Computed values

[HSE] oxygen vacancy (V_O) close to the interface between amorphous La2O3 and amorphous SiO2, 5.8 Å into the amorphous SiO2 from interface 2, at a site bonded to 2 Si (remark: one site in one model): net spin moment (charge state +2) = 0.00 μB, shortest distance across the vacancy, Si-Si (charge state +2) = 5.61 Å
[harmonic transition-state theory on r2SCAN+rVV10//rev-vdW-DF2] elementary step CH3CH2CHC* → CH3CHCHC* + H* on the Si-terminated (210) surface of HfSi (cell with b < c < a) (remark: the same calculation in rev-vdW-DF2 missed its lab check on barriers): log10 of the forward rate constant in s⁻¹ (200 °C) = 8.4, log10 of the forward rate constant in s⁻¹ (300 °C) = 9.1, log10 of the forward rate constant in s⁻¹ (400 °C) = 9.6, log10 of the backward rate constant in s⁻¹ (300 °C, per site at unit coverages) = 8.5
[RPBE//rev-vdW-DF2] deposition of Ti5Si3(s) from 5 Ti(CH3)Cl3(g), 3 SiCl4(g) and 16 H2(g) with release of 5 CH4(g) and 27 HCl(g) (remark: this method missed its lab check, putting depositions too far uphill): electronic reaction energy = 16.32 eV, reaction free energy with each gas at 1 bar (200 °C) = 11.71 eV, reaction free energy with each gas at 1 bar (300 °C) = 10.64 eV, reaction free energy with each gas at 1 bar (400 °C) = 9.59 eV
[r2SCAN with HSE06 band edges] orthorhombic PbZrO3, K_Zr center, with the pure elements as reservoirs (remark: not converged with the cell's size; not checked against measurements): formation energy with Fermi level in mid gap = 7.60 eV, most stable charge with Fermi level in mid gap = -3 e
[rev-vdW-DF2] (110) facet of RuAl, Al/Ru-terminated, with adsorbed OH, 1.01 nm² cell (remark: not checked against measurements): mean formation energy per adsorbate (1.0 per nm², against H2O(g) and H2(g)) = -0.80 eV, mean formation energy per adsorbate (3.9 per nm², against H2O(g) and H2(g)) = -0.81 eV, mean formation energy per adsorbate (5.9 per nm², against H2O(g) and H2(g)) = -0.80 eV, mean formation energy per adsorbate (7.9 per nm², against H2O(g) and H2(g)) = -0.73 eV, mean formation energy per adsorbate (9.9 per nm², against H2O(g) and H2(g)) = -0.70 eV
[r²SCAN] non-crystalline In–Ga–Zn oxide with [In]:[Ga]:[Zn] = 3:2:1, O atom (bonded to 2 In and 1 Ga; to 2 In, 1 Ga and 1 Zn without the defect; 3.62 Å from the defect) at an O vacancy holding one H (charge +1; as H on metal; the missing O was bonded to 1 In, 1 Ga and 1 Zn; nearest metals Ga at 1.7 Å, In at 2.0 Å, Zn at 3.2 Å, Ga at 3.2 Å and In at 3.7 Å) (remark: such values missed their lab check; a learned potential made the glass; includes a lasting rearrangement of the glass): quadrupole coupling C_Q of ¹⁷O = 5.48 MHz, field-gradient asymmetry η = 0.37
[HISS] vacant O site in amorphous In–Ga–Sn oxide (In:Ga:Sn = 4:1:1), mean over sites, Fermi level at the conduction band minimum, against ½O2 (remark: a learned potential made the glass; not checked against measurements; some of its traps are shallow in r2SCAN, and may ionise in a larger cell): formation energy (charge 0) = 3.83 eV
[one-shot HSE06 on r2SCAN+rVV10 orbitals and geometries] unsupported 6-cation-layer ZrO2 (110) slab cleaved from the tetragonal P42/nmc phase, indexed on a 3.6 × 3.6 × 5.2 Å cell, with 2 HF taken up on each face per 26 Å² cell (remark: not checked against measurements; it may have no barrier to the lower form; only metastable): surface energy (mean of both faces, relative to the crystal and free HF at 0 K) = -0.92 J/m², energy relative to the bulk monoclinic (P21/c) phase and free HF at 0 K = -155.8 meV per cation